Simulation summary

* clean RuAl(110), surface Ru atom (bonded to 6 Al and 4 Ru, and to Cl of the adsorbate; level with the adsorbate-free surface's top heavy atom; one of 2 alike) beside reacted NbCl5 (split into Cl3Nb (on Al and Ru) and 2 × Cl (on Al and Ru)), surface coverage 1.00 nm⁻²: RPBE ΔSCF on r2SCAN+rVV10 geometries (remark: its lab check passed, but had no case like this; other products may be lower) binding energy offset of the ruthenium 3d5/2 photoemission peak from the substrate's own peak -0.01 eV